DFT results

With r2SCAN+rVV10, we obtain for m-ZrO<sub>2</sub>(-111), initially bare, θ(HBr) = 10.5 nm⁻² (periodic surface cell, 1.33 nm² in area) (remark: a rebuilt layer, which a real surface needn't reach; from a provisional projection) a mean ICOHP of the intact back bonds to Zr before the modification (lifted surface O bonded to 2 H of the added atoms) of -5.24 eV and a mean ICOHP of the intact back bonds to Zr after the modification (lifted surface O bonded to 2 H of the added atoms) of -3.41 eV.